{"formula": "gaseous NiPr2", "case": "name: diisopropylaminyl radical", "xc": "G0W0@ωB97X-D3(BJ)//ωB97X-D3(BJ)", "remark": "not checked against measurements", "BE of occupied level 13 (levels counted from the highest, degeneracies grouped) [eV]": 15.8, "BE of occupied level 14 (levels counted from the highest, degeneracies grouped) [eV]": 16.5, "BE of occupied level 15 (levels counted from the highest, degeneracies grouped) [eV]": 18.4, "BE of occupied level 16 (levels counted from the highest, degeneracies grouped) [eV]": 19.5, "BE of occupied level 17 (levels counted from the highest, degeneracies grouped) [eV]": 22.4, "BE of occupied level 18 (levels counted from the highest, degeneracies grouped) [eV]": 23.0}
{"formula": "sapphire (alumina)", "case": "defect pair of fluorine on the oxygen site and hafnium on the aluminum site (F_{O}–Hf_{Al}), charge -1, spin 1/2, about C1 symmetry, nucleus: Al with 5 O at 1.89 to 2.05 Å, 3.05 Å from the atom with the most spin", "xc": "PBEsol on HSE06 geometries", "remark": "the isotropic part lacks core polarization", "isotropic hyperfine parameter a for ²⁷Al [MHz]": -62.9, "²⁷Al anisotropic hyperfine constant b (A∥ = a + 2b) [MHz]": -1.68}
{"formula": "bare CoSi2(111), ending in a Si-Co-Si trilayer", "case": "ordered monolayer of the amine C4H11N (R-NH2 → RNH2*, R = butyl)", "xc": "rev-vdW-DF2", "remark": "this kind of calculation missed its lab check; at one density or more, not every molecule is bonded to the surface", "coverage Γ of lowest E per molecule (tested at 3.28, 4.1 and 5.47) [molecules/nm²]": 3.28}
{"formula": "clean RuO₂(110)", "case": "reaction NH3 → NH2* + H* (dissociative adsorption), surface cell area 1.18 nm²", "xc": "r2SCAN+rVV10", "remark": "not checked against measurements; r2SCAN+rVV10's magnetism here may be an artefact", "precursor-state adsorption energy before reaction (negative = bound) [eV]": -1.94, "reaction energy ΔE, separated reactants → product [eV]": -1.39}
{"formula": "amorphous In-Ga-Zn-O (In:Ga:Zn = 1:3:6)", "case": "O atom (bonded to 1 Ga and 2 Zn; 2.96 Å from the defect) at an O vacancy (charge +2; the missing O was bonded to 1 In, 1 Ga and 2 Zn; nearest metals Ga at 2.2 Å, Zn at 2.2 Å, Zn at 2.3 Å, In at 2.5 Å and Zn at 2.9 Å)", "xc": "LAK on r2SCAN geometries", "remark": "such values missed their lab check; a learned potential made the glass", "electric quadrupole coupling constant C_Q of the O-17 nucleus [MHz]": 4.93}
{"formula": "gas-phase dissociative ionization e⁻ + TeCl(NHtBu) → TeCl⁺ + NHtBu + 2 e⁻", "xc": "B2GP-PLYP-D3(BJ)//ωB97X-D3(BJ)", "remark": "not checked against measurements", "thermodynamic threshold (T = 0 K) [eV]": 11.10}
{"formula": "Hf single atom on defective free-standing 1H-MoSe₂ monolayer with a seven-atom vacancy (1 Mo + its 6 Se neighbours)", "xc": "rev-vdW-DF2 on r2SCAN+rVV10 geometries", "remark": "not checked against measurements; the empty opening is metastable; a trap on the path costs more to leave; leaving the opening costs more", "through-sheet diffusion barrier from where the atom lands [eV]": 0.21}
{"formula": "fluorinated monoclinic ZrO2(-111), with 18.0 F per nm²", "case": "reaction Zr(CH3COO)* + F* + CH3COOH(g) → Zr(CH3COO)2* + HF(g) at a top Zr atom (originally bonded to 6 F; already out on the surface, 6.4 Å from its lattice site), in a rebuilt form of the surface, 1.33 nm² cell", "xc": "ωB97M-V//r2SCAN+rVV10", "remark": "not checked against measurements; the surface has many rebuilt forms, and lower ones may exist; the surface is metastable, as it has a lower form", "ΔE of ligand uptake [eV]": -0.59}
{"formula": "amorphous ternary oxide containing indium and zinc in a mole ratio of 5 to 1", "case": "In atom (bonded to 6 O; 3.81 Å from the defect) at interstitial H (charge -1; as H on metal; nearest metals In at 1.9 Å, In at 1.9 Å, In at 3.1 Å, In at 3.3 Å and Zn at 3.4 Å)", "xc": "r2SCAN", "remark": "not checked against measurements; a learned potential made the glass; usually not the lowest form at this charge; without the cell's charged background, about 0.2 eV higher per unit of positive charge; with the core hole its sign may differ", "In 1s XPS binding energy shift (initial-state approximation) referenced to the mean of all In sites in the defect-free film [eV]": -0.02, "initial-state indium 1s core-electron binding energy minus that of the same atom without the defect [eV]": -0.08}
{"formula": "B1 magnesium oxide", "case": "magnesium-vacancy-assisted migration of magnesium-site beryllium, path: the lowest for long-range travel, charge -2", "xc": "HSE06", "remark": "not checked against measurements", "activation barrier for hopping [eV]": 1.93}
{"formula": "Si_3≡Si• with added OH near the interface of Al₂O₃ on Si(001)", "case": "0.6 Å deep in Si, interface 2, bottom Si(001)/Al₂O₃ interface", "xc": "r2SCAN", "remark": "one site in one model; the site was built around H, so may be tight; a lower structure may be missing; its depth differs with its charge; not checked against measurements", "OH-radical binding energy (bound if >0), q = 0 before and after binding [eV]": 4.93, "binding energy (bound if positive) w.r.t. the free OH radical, p-type limit with EF at the VBM of Si [eV]": 4.93, "OH-radical binding energy, positive if bound, Fermi level at the gap center of Si [eV]": 4.93, "energy to remove the bound OH as a free radical, with EF at the CBM of Si [eV]": 4.67}
{"formula": "amorphous ternary oxide containing gallium and zinc in a mole ratio of 1 to 1", "case": "Zn atom (bonded to 4 O; 3.38 Å from the defect) at an O vacancy holding two H (charge +2; as one H on metal and a hydroxyl; the missing O was bonded to 2 Ga and 1 Zn; nearest metals Ga at 1.8 Å, Zn at 2.2 Å, Ga at 2.9 Å, Zn at 3.1 Å and Ga at 3.2 Å)", "xc": "r2SCAN", "remark": "not checked against measurements; a learned potential made the glass; without the cell's charged background, about 0.2 eV higher per unit of positive charge; with the core hole its sign may differ", "Zn 1s XPS binding energy shift (initial-state approximation) referenced to the mean of all Zn sites in the defect-free film [eV]": 0.53, "initial-state zinc 1s core-electron binding energy minus that of the same atom without the defect [eV]": 0.30}
{"formula": "amorphous SrTiO3", "case": "reaction Sr-O + NH3 → Sr-NH2 + H-O of one molecule with one Sr-O bond, at one 2.41 Å bond picked for a low transition state, with the attacked Sr bonded to 7 O, and the leaving O to 2 Ti and 1 Sr at angles of 106° and 159° to the bond, with the molecule beside it, before it reacts", "xc": "r2SCAN+rVV10", "remark": "a learned potential made the glass; other bonds change too", "interatomic distance from the attacked Sr center to the leaving-group O [Å]": 2.46, "distance of the molecule's nitrogen atom from the attacked strontium atom [Å]": 3.60, "r(N_mol···H_transferred) [Å]": 1.03, "distance of the transferred hydrogen atom from the leaving oxygen atom [Å]": 1.89}
{"formula": "TMS-functionalized α-cristobalite SiO₂(101) with 2.4 O-TMS and 2.4 OH per nm²", "case": "C atom (in a molecule with no bond to the surface; bonded to 2 H and 2 C; one of 2 alike) of intact adsorbed 3-hexyne, θ = 0.61 nm⁻²", "xc": "PBEsol ΔSCF on r2SCAN+rVV10 geometries", "remark": "not checked against measurements; one of several forms of this termination; at best metastable, as a reacted form is lower", "core-level C 1s binding-energy shift (relative to C bonded to 2 H and 2 C in gaseous hexyne) [eV]": -0.70}
{"formula": "gaseous W(CO)2(PH3)", "case": "name: dicarbonyl(phosphine)tungsten", "xc": "G0W0@ωB97X-D3(BJ)//ωB97X-D3(BJ)", "remark": "not checked against measurements", "BE of occupied level 7 (levels counted from the highest, degeneracies grouped) [eV]": 13.6, "BE of occupied level 8 (levels counted from the highest, degeneracies grouped) [eV]": 13.9, "BE of occupied level 9 (levels counted from the highest, degeneracies grouped) [eV]": 14.1, "BE of occupied level 10 (levels counted from the highest, degeneracies grouped) [eV]": 14.2, "BE of occupied level 11 (levels counted from the highest, degeneracies grouped) [eV]": 14.6, "BE of occupied level 12 (levels counted from the highest, degeneracies grouped) [eV]": 17.1}
{"formula": "rutile TiO₂ supercell (16 formula units) containing 1 interstitial H plus 1 B substituting for Ti", "case": "lowest-energy configuration found, relaxed to zero stress, space group P1, ideal rutile axes with a ≤ b, single domain at 0 K and constant strain", "xc": "PBEsol", "remark": "the same calculation in r2SCAN+rVV10 missed its lab check; the rutile cell can't hold a distortion that may lower it; the cell is polar, so this may be a frozen ferroelectric's response; undoped rutile TiO2 comes out much too soft", "smallest eigenvalue of the static dielectric tensor": 133, "median eigenvalue of the static permittivity tensor εs": 158, "largest principal zero-frequency dielectric constant": 261}
{"formula": "rock salt GaN with Mg on 25% of the cation sites and Ge on 25% of the cation sites", "case": "stress-free, one quasi-random Ga24Mg12Ge12N48 cell", "xc": "r2SCAN+rVV10", "N effective coordination number": 5.7, "mean bond length at N sites [Å]": 2.096}
{"formula": "4H-silicon carbide", "case": "defect pair of magnesium on the silicon site and scandium on the silicon site (Mg_{Si}–Sc_{Si}), 4H polytype, charge 0, spin 3/2, on the hexagonal site of Si and the quasi-cubic site of Si, about Cs symmetry, nucleus: C with 3 Si at 1.88 to 1.89 Å and 1 Mg at 2.12 Å, 3.55 Å from the atom with the most spin", "xc": "r2SCAN on HSE06 geometries", "remark": "the ground state is unsure; in a test radical the isotropic part was over 25% off the all-electron value", "¹³C Fermi contact term a [MHz]": 23.6, "¹³C anisotropic hyperfine parameter b (A∥ = a + 2b) [MHz]": 14.1}
{"formula": "surface reaction AlCl₂F* → AlCl₂* + F* on aluminum-terminated D023-ZrAl₃(110)", "xc": "optB88-vdW//rev-vdW-DF2", "remark": "the same calculation in rev-vdW-DF2 missed its lab check", "Ea from the adsorbed reactant [eV]": 0.52, "ETS relative to the gas-phase reactant [eV]": -1.78}
{"formula": "CH₃NH₂* on Si-terminated Mo₅Si₃(110)", "xc": "r2SCAN+rVV10//rev-vdW-DF2", "remark": "the same calculation in rev-vdW-DF2 missed its lab check", "E_ads (negative if bound) [eV]": -1.17, "formation energy (gas-phase references: CH₄, NH₃, H₂) [eV]": -0.03}
{"formula": "reaction MoCp2* → Mo(Cp)* + (Cp)* on Mo/Si-terminated tetragonal MoSi2(110)", "xc": "rev-vdW-DF2", "remark": "this method missed its lab check", "Ea from the adsorbed reactant [eV]": 0.67}
{"formula": "monoclinic ZrO2", "sg": "P21/c", "case": "C on O's site next to Mg on Zr's site, charge 0, spin 1, on the O site with 3 Zr at a mean 2.09 Å, about C1 symmetry, nucleus: Zr with 6 O at 2.11 to 2.20 Å and 1 C at 2.36 Å, 2.36 Å from the atom with the most spin", "xc": "r2SCAN on HSE06 geometries", "e²qQ/h (⁹¹Zr) [MHz]": -43.0, "site spin magnetisation (Voronoi-cell integration) [electrons]": 0.095}
{"formula": "adsorbate-free Mo (110) facet", "case": "C atom (bonded to 3 H, and to 3 Mo of the surface) of intact adsorbed CH3, θ = 0.89 nm⁻²", "xc": "r2SCAN on r2SCAN+rVV10 geometries", "Bader atomic charge q(C) in the electronic ground state [e]": -0.63, "Bader charge on C in the core-hole state, including the charge of the hole [e]": -1.28, "Bader electrons gained by the adsorbate upon core-hole creation (overestimates the charge transfer)": 0.58}
{"formula": "Al vacancy near the interface of a SiO₂ layer on the polar faces of Al₀.₂₅Ga₀.₇₅N", "case": "1.4 Å into the Al₀.₂₅Ga₀.₇₅N from interface 2 (N-face (0001̄) Al₀.₂₅Ga₀.₇₅N against SiO₂), site bonded to 4 N", "xc": "TASK", "remark": "one site in one model; a metastable level in HSE06; the defect moves or rebonds away from this site; includes a wider rearrangement of the stack; the same calculation in HSE06 missed its lab check", "thermodynamic charge-state transition energy (+1/-1) from the valence band top of Al₀.₂₅Ga₀.₇₅N [eV]": 1.14}
{"formula": "shorted metal-ferroelectric-metal structure of Pca2_1 HfO₂(001) with Mo(110) as top and bottom electrodes", "case": "8 cation planes thick, bcc Mo strained to fit the film, abrupt single-domain model, polarization counted from cubic fluorite, with 1/2 O removed and 1/2 N added for each outermost cation at its top interface", "xc": "TASK on r2SCAN+rVV10 geometries", "remark": "not checked against measurements; such voltages were far off in lab checks, mostly with the wrong sign", "built-in potential at zero displacement field (top minus bottom electron barrier) [V]": -0.32}
{"formula": "amorphous In-Ga-Zn oxide (In:Ga:Zn = 3:1:1)", "case": "O atom (neighbours Zn at 1.97 Å (which has 4 O), In at 2.10 Å (5 O), In at 2.20 Å (6 O)), defect-free, quenched sample 5, 1 eV broadening, energy scale calibrated to ZnO's measured peak", "xc": "r2SCAN with half a core hole", "remark": "such values missed their lab check; a learned potential made the glass", "O K-edge onset energy (σ = 0.25 Mb) [eV]": 531.21, "O K-edge XAS centroid (528–548 eV) [eV]": 538.15, "1st peak energy in O K-XANES (of 2 peaks) [eV]": 534.3, "E_peak (O K-edge XAS, 2nd of 2 peaks) [eV]": 538.5}
{"formula": "polar orthorhombic (Pca21) ZrO₂ with Ti on 12.5% of the cation sites", "case": "(001) layer, -2% biaxial strain, one quasi-random Zr₂₈Ti₄O₆₄ structure, lowest polarization-inversion path found with no constraint on the path, 32 formula units", "xc": "HSE06 on r2SCAN+rVV10 geometries", "theoretical VBM–CBM gap (at the transition state) [eV]": 4.65}
{"formula": "adsorbate-free Ta (110) facet", "case": "C atom (in C6H18HfN3; bonded to 3 H and N; C-N 1.47 Å; one of 5 alike) of the adsorbed product of the step Hf(NMe2)4 → Hf(NMe2)3* + NMe2*, θ = 0.81 nm⁻²", "xc": "PBEsol ΔSCF on r2SCAN+rVV10 geometries", "remark": "not checked against measurements; the product may have lower forms", "core-level C 1s binding-energy shift (relative to C bonded to 3 H and N in gaseous Hf(NMe2)4, a mean over 8 such atoms, after adding the adsorbate-free surface's work function) [eV]": -0.42}
{"formula": "HfO2", "sg": "Pca21", "case": "N on O's site, on the O site with 3 Hf neighbours at a mean 2.10 Å, net spin 1 μB at charge +2 and 0 μB at charge +1, in a metastable form at charge +2", "xc": "HISS", "remark": "this method missed its lab check", "(+1/+2) CTL above the VBM [eV]": 2.11, "(+1/+2) CTL below the CBM [eV]": 4.86}
{"formula": "bare, distorted (100) surface of cubic TaN", "case": "N atom (bonded to H and 2 C, and to Ta of the surface) of intact adsorbed HNMe2, θ = 0.65 nm⁻²", "xc": "r2SCAN ΔSCF on r2SCAN+rVV10 geometries", "remark": "its lab check passed, but had no case like this; the thin slab distorts; the surface is metastable, as it has a lower form; the slab is probably too thin, so it may be 0.4 eV off", "N 1s BE (vs. EF, one-point calibration to experiment) [eV]": 401.19, "ΔEB(N 1s) relative to the substrate line [eV]": 2.77, "initial-state contribution to the substrate-referenced nitrogen 1s binding-energy shift [eV]": 0.92, "final-state term of ΔEB(N 1s) relative to the substrate peak [eV]": 1.85}
{"formula": "non-crystalline GeSe", "case": "one Ar atom, energetically preferred site in one glass model, centered 3.42 Å from the nearest atom of the unperturbed network, closest approach Ar–Se at 3.55 Å", "xc": "PBE0-D3(BJ) on r2SCAN+rVV10 geometries", "remark": "not checked against measurements; a learned potential made the glass", "incorporation energy relative to the isolated gas species (negative if bound) [eV]": -0.23}
{"formula": "Mo at the Σ9 (114)[11̄0] symmetric tilt boundary in body-centred cubic W", "case": "dopant on W site, 2.35 dopant atoms/nm²", "xc": "r2SCAN", "nearest-neighbor Mo-W distance (shortest) [Å]": 2.65, "Bader-analysis charge state of the molybdenum solute (negative = electrons gained) [e]": 0.42, "grain boundary expansion relative to the clean boundary, measured along the boundary normal [Å]": 0.00}